Calculated properties

formula; space group; functional; remark; alloy formation enthalpy from the P42/mnm parent compounds InAs and GaAs [meV atom⁻¹]
orthorhombic ordered In0.5Ga0.5As; Cmmm; B1WC; doubtful: it includes the strain energy of another functional's geometry; 11.42